Calculated properties

clean Si(001)-2x1, rebonded SB-stepped, reaction SnH4(g) → SnH3* + H* (dissociative adsorption) at the two atoms of the upper terrace's last dimer (bare Si and bare Si), 4.73 nm² cell
functional: r2SCAN+rVV10
remark: a structure isn't fully relaxed; the steps were kept buckled, though a level form with spins is lower in some methods; the surface has already gained unpaired spins
ΔE_ZPE of adsorption, prior to reaction: 0.03 eV

silanol-terminated SiO2(101) in the α-cristobalite structure, αOH = 4.9 OH/nm² (single silanols only), reaction O-SiHCl2* + OH → O-SiHCl(OH)* + Cl (ligand's substitution by a radical; following O-H* + SiHCl3 → O-SiHCl2* + HCl; the grafted Si is bonded to one O of the surface), 1.63 nm² cell
functional: r2SCAN+rVV10
remark: an electron probably moves on adsorption; the surface has already gained unpaired spins
ΔE_ZPE of adsorption, prior to reaction: 0.06 eV